Simulation summary

At the PET-MAD-S 1.6 (machine-learned potential) level, ordered CaMgSe₀.₂₅S₀.₂₅Te₁.₅ in Pm (remark: doubtful: the cell and its end members may not have kept one structure) shows a mixing energy relative to Mg₈SeSTe₆ and Ca₈SeSTe₆ in the Pm structure of 32.21 meV/atom.
At the r2SCAN level, Sc₂Si (scandium silicide) in P6₃/mmc (remark: without LO-TO splitting) shows a highest optical phonon frequency at Γ of 327 cm-1.
At the DD-RSH-CAM level, CaRe₂O₈ (calcium rhenium oxide) in P-3m1 (in the unit cell of CaMn₂O₈) shows a computed direct gap E_g,dir of 7.588 eV.
At the optPBE-vdW level, In₄AsBi₃ in R3m shows a DOS within ~0.2 eV of E_F of 0.137 states/eV per atom.